DFT results

Formula & Space group & Method & Result \\
\hline
CrCo2Rh & I-4m2 & DFT-r2SCAN & L* value 84; CIE 1976 a* coordinate -3; CIELAB b* 3; C*ab 4 \\
La3Co4Si4 & Immm & DFT-r2SCAN & plasma energy 2.28 eV; rms Fermi velocity ⟨v_F²⟩^(1/2) 2.32 ×10⁵ m/s; ρλ 24.0 ×10⁻¹⁶ Ω m²; lowest free-carrier plasma energy 0.85 eV; largest principal value of ωp 2.77 eV; ρ0λ along the best axis 16.6 ×10⁻¹⁶ Ω m² \\